Computed values

When Mn4Ni5Sb4 (space group P-43m, #215) is calculated with r2SCAN, the maximum local magnetic moment is 3.89 Bohr magnetons, the spontaneous magnetization is 0.94 T, the Fermi-level spin polarization magnitude is 6 % and the energy advantage of parallel spin alignment over the best alternative arrangement is 109 meV per magnetic atom.

When ClF2Mn (space group P4/mbm, #127) is calculated with r2SCAN+U, the maximum local magnetic moment is 3.47 Bohr magnetons, the spontaneous magnetization is 0.68 T, the Fermi-level spin polarization magnitude is 100 % and the energy advantage of parallel spin alignment over the best alternative arrangement is 76 meV per magnetic atom.

We ran r2SCAN+U on FeGaMnO4 (space group Imma, #74) and found that its maximum local magnetic moment is 4.05 Bohr magnetons, its spontaneous magnetization is 0.00 T and its energy advantage of parallel spin alignment over the best alternative arrangement is -249 meV per magnetic atom. In experiments on FeGaMnO4 (spinel, Fd-3m), the saturation moment per atom is 0.119 μB (quenched).

When As4Co4Sc3 (space group Immm, #71) is calculated with r2SCAN, the maximum local magnetic moment is 0.78 Bohr magnetons, the spontaneous magnetization is 0.00 T, the Fermi-level spin polarization magnitude is 0.0 % and the energy advantage of parallel spin alignment over the best alternative arrangement is -12 meV per magnetic atom.